tetragonal Ni3FePt4 (#123)
functional: PET-OMat-S (machine-learned potential)
volume per atom: 13.5 Å³/atom

triclinic Ag2ZnGeSe2Te2 (#1)
functional: PET-MAD-S 1.6 (machine-learned potential)
bulk modulus B0: 43 GPa